N$_{2}$H$_{4}$ adsorption on GaN(0001) covered by OH on 0.75 and H$_{2}$O on 0.25 of the top Ga atoms, 0.95 intact molecules per nm² by r2SCAN+rVV10 (remark: the slab has an unscreened polarization field; the surface is metastable, as it has a lower form; at best metastable, as a reacted form is lower in r2SCAN+rVV10) → Bader charge on the adsorbate (net, positive for electron loss) 0.11 e, vacuum-level change caused by the adsorbate -0.98 eV
RuCl4 adsorbed on Ru/Si-terminated CsCl-type RuSi(110) precovered with 6.2 Cl per nm², 0.97 nm² cell by rev-vdW-DF2 (remark: the surface itself rearranges; the layer rearranges into a higher form than its reference, and a lower one may exist; an adsorbed state may be short-lived; the search may have missed a lower arrangement of the layer) → Bader charge on the adsorbate (net) -1.28 e, ΔΦ$_{ads}$ 0.22 eV, wavenumber of the stiffest harmonic adsorbate mode 335 cm⁻¹
SiH2Cl adsorbed on Si-terminated CoSi2(111) precovered with 9.9 Cl per nm², 1.12 nm² cell by rev-vdW-DF2 (remark: the surface itself rearranges; the layer has a lower arrangement that the search missed; may include a further rebuilding of the surface) → Bader charge on the adsorbate (net) 0.12 e, ΔΦ$_{ads}$ -0.01 eV, wavenumber of the stiffest harmonic adsorbate mode 2212 cm⁻¹
CHCHCHC on Rh(100) by rev-vdW-DF2 → Bader charge on the adsorbate (net) -0.57 e, adsorbate-induced work function change, one adsorbate per 1.16 nm² -0.48 eV, wavenumber of the stiffest harmonic adsorbate mode 3052 cm⁻¹
Ru(acac)2(CO)2 adsorbed on Ru(0001) precovered with 5.0 CH3 per nm², 1.59 nm² cell, acac: acetylacetonate by rev-vdW-DF2 → Bader charge on the adsorbate (net) -1.21 e, ΔΦ$_{ads}$ -0.03 eV, wavenumber of the stiffest harmonic adsorbate mode 3111 cm⁻¹
atomic chlorine adsorbed on the Al-terminated (110) surface of Al$_{3}$Ta with 4.3 preadsorbed iodine atoms per nm², supercell area of 1.4 nm² by rev-vdW-DF2 → Bader charge on the adsorbate (net) -0.88 e, ΔΦ$_{ads}$ -0.05 eV, wavenumber of the stiffest harmonic adsorbate mode 235 cm⁻¹
atomic I adsorbed on Al-terminated θ-CuAl2(001) precovered with 21.9 Cu per nm², 1.46 nm² cell by rev-vdW-DF2 (remark: the surface itself rearranges; the layer rearranges into a lower form than its reference; the layer is metastable) → Bader charge on the adsorbate (net) -0.28 e, ΔΦ$_{ads}$ 0.13 eV, wavenumber of the stiffest harmonic adsorbate mode 116 cm⁻¹
atomic Si adsorbed on Si-terminated Mo3Si(110) precovered with 4.4 Cl per nm², supercell area of 1.35 nm² by rev-vdW-DF2 → Bader charge on the adsorbate (net) -0.10 e, ΔΦ$_{ads}$ 0.06 eV, wavenumber of the stiffest harmonic adsorbate mode 292 cm⁻¹